| formula | system | theory | remark | result |
|---|---|---|---|---|
| free-standing fluorite (Fm-3m) CeO2(111) slab with 5 cation layers | with 2 × (O added as a peroxide) on each face per 51 Å² cell | r2SCAN+rVV10 | not checked against measurements | mean cation–O bond length for 3-coordinate O at the surface 2.28 Å; average Bader charge on surface O atoms bonded to 3 cations -1.15 e; mean cation–O bond length for 4-coordinate O at the surface 2.35 Å; average Bader charge on surface O atoms bonded to 4 cations -1.19 e; surface peroxide O mean bond length, 2-fold cation coordination 2.45 Å; Bader charge of surface peroxo-O coordinated by 2 cations, averaged -0.52 e |
| freestanding (112)-oriented tetragonal Hf0.5Zr0.5O2 (P42/nmc) thin film with a thickness of 8 cation layers | indexed on a 3.6 × 3.6 × 5.2 Å cell, Hf and Zr in alternate planes, with 2 H2O taken up on each face per 37 Å² cell | r2SCAN+rVV10 | not checked against measurements; it may have no barrier to the lower form; sensitive to the arrangement of H; only metastable | mean bond distance from O to its 3 nearest-neighbor cations at the surface where the vacuum level is lower 2.12 Å; average Bader charge of 3-fold cation-coordinated oxygen at the lower-vacuum-level surface -1.31 e; average bond length of 1-fold cation-coordinated OH at the termination with the lower vacuum level 2.06 Å; atoms-in-molecules (AIM) charge averaged over OH species bonded to 1 cation on the face with the lower-lying vacuum level -0.68 e; average bond length d of OH with 2 cation neighbors on the lower-vacuum-level side 2.32 Å; mean QTAIM charge of OH bonded to 2 cations at the surface with the lower vacuum energy level -0.73 e |
| unsupported orthorhombic TiO2(110) film (α-PbO2 type, Pbcn, 4 cation layers) | indexed on a 4.5 × 5.5 × 4.9 Å cell, with 2 H2O taken up on each face per 35 Å² cell | r2SCAN+rVV10 | not checked against measurements | mean cation–O bond length for 3-coordinate O at the surface 1.97 Å; average Bader charge on surface O atoms bonded to 3 cations -1.18 e; average bond length d_avg between surface OH and its 1 coordinating cation 1.84 Å; average Bader charge per surface OH with 1 cation neighbor -0.53 e; average bond length of surface OH bridging 2 metal atoms 2.04 Å; avg. OH Bader charge (at the surface, bound to 2 cations) -0.62 e |